{"formula": "monoclinic ZrO2", "sg": "P21/c", "case": "C on O's site next to Ca on Zr's site, charge -1, spin 1/2, on the O site with 3 Zr at a mean 2.09 Å, about C1 symmetry, nucleus: Ca with 6 O at 2.21 to 2.42 Å, part of the defect, 2.99 Å from the atom with the most spin", "xc": "PBEsol on HSE06 geometries", "remark": "the isotropic part lacks core polarization", "a_iso for calcium-43 [MHz]": 0.50, "anisotropic ⁴³Ca hyperfine constant b (A∥ = a + 2b) [MHz]": -0.07}
{"formula": "wurtzite AlN", "sg": "P63mc", "case": "Ca on Al's site next to Li on Al's site, charge 0, spin 1/2, about C1 symmetry, nucleus: Ca with 5 N at 2.21 to 2.89 Å, part of the defect, 2.48 Å from the atom with the most spin", "xc": "DD-PBE0 on HSE06 geometries", "remark": "the isotropic part lacks core polarization", "a_iso for calcium-43 [MHz]": -5.14, "anisotropic ⁴³Ca hyperfine constant b (A∥ = a + 2b) [MHz]": -1.50}
{"formula": "monoclinic hafnium oxide", "case": "C–Ca defect pair (C(O)–Ca(Hf)), charge 0, spin 1, on the O site with 3 Hf at a mean 2.08 Å, about C1 symmetry, nucleus: Ca with 6 O at 2.16 to 2.36 Å and 1 C at 2.42 Å, part of the defect, 2.42 Å from the atom with the most spin", "xc": "DD-PBE0 on HSE06 geometries", "remark": "the isotropic part lacks core polarization", "a_iso for calcium-43 [MHz]": 0.22, "anisotropic ⁴³Ca hyperfine constant b (A∥ = a + 2b) [MHz]": -1.17}
{"formula": "β-Ga2O3", "sg": "C2/m", "case": "Ca on Ga's site next to Zr on Ga's site, charge +1, spin 1/2, on the Ga site with 6 O at a mean 2.00 Å and the Ga site with 6 O at a mean 2.00 Å, about C1 symmetry, nucleus: Ca with 6 O at 2.15 to 2.31 Å, part of the defect, 2.29 Å from the atom with the most spin", "xc": "hybrid DFT (HSE06)", "remark": "the isotropic part lacks core polarization", "a_iso for calcium-43 [MHz]": 2.35, "anisotropic ⁴³Ca hyperfine constant b (A∥ = a + 2b) [MHz]": -0.42}
{"formula": "wurtzite GaN", "sg": "P63mc", "case": "Ca on Ga's site next to Fe on Ga's site, charge +1, spin 5/2, about Cs symmetry, nucleus: Ca with 4 N at 2.20 to 2.31 Å, part of the defect, 3.2 Å from the atom with the most spin", "xc": "hybrid DFT (HSE06)", "remark": "the ground state is unsure; the isotropic part lacks core polarization", "a_iso for calcium-43 [MHz]": -3.27, "anisotropic ⁴³Ca hyperfine constant b (A∥ = a + 2b) [MHz]": -1.35}